DFT results

[LDA] (001) monoclinic LaO3Y surface in #12, 11.4 Å film: ⟨d_NN⟩ = 2.246 Å, film thickness measured between the outermost atomic centers = 10.31 Å, shortest interatomic distance = 2.206 Å
[PBE] (110) cubic HgTe surface in #216, 11.8 Å film: ⟨d_NN⟩ = 2.830 Å, film thickness measured between the outermost atomic centers = 9.807 Å, shortest interatomic distance = 2.806 Å
[PBEsol] BeZn3S3Se in P3m1, (11-20) surface, 5.6 Å film: ⟨d_NN⟩ = 2.208 Å, film thickness measured between the outermost atomic centers = 4.279 Å, shortest interatomic distance = 2.041 Å
[PBE] (001) orthorhombic NiSi surface in #62, 5.6 Å film: ⟨d_NN⟩ = 2.257 Å, film thickness measured between the outermost atomic centers = 4.223 Å, shortest interatomic distance = 2.242 Å